Q: What does hybrid DFT (HSE06) give for platinum replacing molybdenum in molybdenum diphosphide [Cmc21, No. 36] (1/12 substitution)?
A: The density of states within about 0.4 eV of the Fermi level is 0.153 states/eV per atom.

Q: What does hybrid DFT (HSE06) give for a neutral oxygen interstitial in CsAgZrF6 [P312, No. 149] (27-atom simulation cell)?
A: The theoretical widest gap near the Fermi level is 2.572 eV, the theoretical gap between filled and empty levels is 2.292 eV, the net spin moment of the cell is 2 μB and the largest spin moment on one atom is 1.096 μB.

Q: What does DFT (PBEsol) give for the (100) face of Sn5SSe4 [C2/m, No. 12] (d_slab = 12.1 Å) (remark: doubtful: the cells may differ in a second way, such as a distortion that only some of them made, so their differences needn't come from the stated change)?
A: The surface energy is 0.28 J/m².

Q: What does DFT (PBEsol) give for a (010) film of NbW2Mo (about 9 Å thick (on the ordered crystal's own axes), with Ta for the outermost Mo)?
A: The density of states within about 0.2 eV of the Fermi level is 0.721 states/eV per atom.

Task: estimate the DFT (PBEsol) result for indium replacing mercury in CsRbCdHgSb2 [P3m1, No. 156] (1/4 substitution).
Answer: theoretical gap between filled and empty levels 0.000 eV

Q: What does DFT (PBEsol) give for LuCoH3 [Cmcm]?
A: The energy of formation is -0.55 eV per atom.

Task: estimate the DFT (r2SCAN) result for the (11-20) face of FeNi6 [R-3, No. 148] (d_slab = 9.8 Å).
Answer: theoretical band gap 0.00 eV

Q: What does BEEF-vdW give for the (100) face of FeTi2Si2 [P4/mbm, No. 127] (d_slab = 6.0 Å)?
A: The density of states within about 0.2 eV of the Fermi level is 0.824 states/eV per atom, the spin polarisation near the Fermi level is -14.95 % and the largest spin moment on one atom is 2.000 μB.

Q: What does r²SCAN+D3(BJ) give for TaB [Cmcm]?
A: The density of states within about 0.4 eV of the Fermi level is 0.196 states/eV per atom.

Q: What does BEEF-vdW give for MgNi3PdAg4 [Imm2, No. 44]?
A: The density of states within about 0.4 eV of the Fermi level is 1.019 states/eV per atom, the spin polarisation near the Fermi level is -27.24 %, the largest spin moment on one atom is 0.271 μB and the energy of mixing from MgPd4Ag4 and MgNi4Ag4 in the I4/mmm structure is 10.75 meV/atom.

Task: estimate the hybrid DFT (HSE06) result for the (100) surface of V7Mo2 [C2/m] (17.9 Å film).
Answer: theoretical band gap 0.00 eV

Q: What does DFT (LDA) give for the (100) face of TaRh2Al [I4/mmm, No. 139] (d_slab = 8.1 Å) (remark: doubtful: it includes the strain energy of another functional's geometry)?
A: The surface energy is 2.67 J/m².

Q: What does hybrid DFT (HSE06) give for WVO4 [Pmn21, No. 31] (remark: doubtful: the k-mesh, or the interpolation on it, may be too coarse)?
A: The net moment is 0.35 μB per atom.

Task: estimate the EAM (force field) result for NiPtAl [Pnma, No. 62] (remark: doubtful: it relaxed to a cell whose proportions differ from the given one's by over 8%).
Answer: bulk modulus 163 GPa

Task: estimate the hybrid DFT (HSE06) result for potassium replacing rubidium in alpha-rubidium azide [I4/mcm, No. 140] (1/8 substitution).
Answer: theoretical widest gap near the Fermi level 5.514 eV and theoretical gap between filled and empty levels 5.514 eV

Task: estimate the optB88-vdW result for bromine replacing selenium (site 5 of 7) in Hf3ZrSe7Te [P3m1, No. 156] (1/21 substitution).
Answer: density of states within about 0.4 eV of the Fermi level 0.269 states/eV per atom

Q: What does hybrid DFT (HSE06) give for antimony replacing lead in alpha-lead dioxide [Pbcn, No. 60] (1/8 substitution)?
A: The theoretical gap between filled and empty levels is 0.000 eV.

Task: estimate the DFT (LDA) result for Li2CaGe [Fm-3m, No. 225].
Answer: energy of formation -0.51 eV per atom

Task: estimate the DFT (PBEsol) result for the (111) face of thallium hexachloroplatinate [Fm-3m, No. 225] (d_slab = 5.6 Å).
Answer: electron affinity 4.89 eV

Q: What does PET-OMAD-S (machine-learned potential) give for a neutral gallium vacancy defect (site 2 of 4) in InGa4AlP6 [Pmm2, No. 25] (relative to the pure elements, supercell of 24 atoms)?
A: The defect formation energy is 4.22 eV.

Q: What does DFT (r2SCAN) give for the (10-10) surface of Co5Al [P-62m] (11.2 Å film)?
A: The net moment is 1.44 μB per atom.

Q: What does DFT (r2SCAN) give for the (001) face of Pt8PdAl2 [C2/m, No. 12] (d_slab = 5.9 Å)?
A: The density of states within about 0.2 eV of the Fermi level is 0.745 states/eV per atom.

Q: What does hybrid DFT (HSE06) give for the (10-10) face of Mg2Y3In [P-3m1, No. 164] (d_slab = 9.1 Å)?
A: The work function is 3.38 eV.

Q: What does r²SCAN+D3(BJ)-ATM give for zirconium replacing scandium in Rb2YScSe4 [P2/m, No. 10] (1/4 substitution)?
A: The theoretical widest gap near the Fermi level is 1.625 eV and the theoretical gap between filled and empty levels is 0.121 eV.

Task: estimate the DFT (PBEsol) result for the (101) face of ZrW4Mo5 [P4/mmm, No. 123] (d_slab = 6.2 Å).
Answer: theoretical band gap 0.00 eV

Q: What does DFT (LDA) give for CaMnIrGe2 [I-4m2, No. 119]?
A: The theoretical band gap is 0.00 eV.

Task: estimate the DFT (PBEsol) result for antimony replacing sulfur in LiAgAl2S4 [I-4, No. 82] (1/16 substitution) (remark: doubtful).
Answer: net spin moment of the cell 0.333 μB and largest spin moment on one atom 0.084 μB

Q: What does GAM give for silver replacing gold in MgScPtAu [F-43m, No. 216] (1/16 substitution) (remark: doubtful: it includes the strain energy of another functional's geometry)?
A: The substitution energy is 0.65 eV.

Q: What does TASK give for HfIrCoIn [F-43m, No. 216]?
A: The theoretical band gap is 0.00 eV.

Q: What does PET-OMAD-S (machine-learned potential) give for the (010) face of Ta5W [Cmmm, No. 65] (d_slab = 6.9 Å)?
A: The surface energy is 2.55 J/m².

Task: estimate the DFT (r2SCAN) result for a neutral hydrogen vacancy defect (site 2 of 2) in Li3RhH4 [Cmcm, No. 63] (48-atom simulation cell).
Answer: mean outward shift of the defect site's first shell of neighbours -0.012 Å and largest shift of a host atom 0.131 Å

Task: estimate the DFT (r2SCAN) result for the (001) surface of Pd4Te [P-421c] (5.7 Å film).
Answer: density of states within about 0.2 eV of the Fermi level 0.735 states/eV per atom